Computed values

Au4Pt2Ca [I4/mmm, no. 139], 197Au Mössbauer spectrum by DFT (r2SCAN) -> quadrupolar splitting for Au 2.86 mm/s, EFG tensor eigenvalue Vzz for Au 24.8 ×10²¹ V/m², EFG asymmetry (Au) 0.73